According to DFT (r2SCAN), As substituting for P (next to 6 Hf and 3 Os) in HfOsP (space group P31m) (1 in 9) has a mean density of states in a window of roughly ±0.4 eV centred on E_F of 0.420 states/eV per atom.
At the DFT (r2SCAN) level, V2CSi (space group P63/mmc) shows an a-axis lattice constant of 2.948 Å and a unit cell dimension c of 11.88 Å.
According to HSE12, the (100) facet of Cu8Si (space group I4/mmm) (15.0 Å slab) has a mean density of states in a window of roughly ±0.2 eV centred on E_F of 0.213 states/eV per atom.
At the DFT (PBEsol) level, a (100) film of CaAu2In2 (about 9 Å thick (on the ordered crystal's own axes), with Ge for the outermost In) (remark: doubtful) shows a mean density of states in a window of roughly ±0.2 eV centred on E_F of 0.565 states/eV per atom.
At the DFT (r2SCAN) level, a neutral lithium-site vacancy (V_Li) in MnLi2F5 (space group C2/c) (periodic cell with 32 atoms) shows a net spin magnetization integrated over the cell of 1 μB and a max. atomic spin moment m_s of 3.393 μB.
According to hybrid DFT (HSE06), P substituting for O (site 7 of 8) in AgNb3O8 (space group Cm) (1 in 24) (remark: doubtful) has a theoretical largest gap near E_F of 1.158 eV.
According to DFT (PBEsol), BaScAgS2Se (space group Cmcm) has a speed of sound (shear waves, polycrystal) of 1.810 km/s and a Debye temperature (elastic) of 213.5 K.
According to PET-OMat-S (machine-learned potential), Ga4Cu4Sr (space group I4/m) has a formation energy per atom of -0.17 eV atom⁻¹.